crystal  space group  method  V/N [Å^3/atom]
silver palladium rhodium oxide (AgPdRhO4)  Imma  r2SCAN meta-GGA  12.3
strontium calcium tungsten nitride (Sr2CaWN4)  Pmn21  r2SCAN meta-GGA  18.5
sodium calcium scandium fluoride (NaCaScF6)  P42nm  r2SCAN meta-GGA  14.4
LaNi3PtB  P6/mmm  r2SCAN meta-GGA  13.8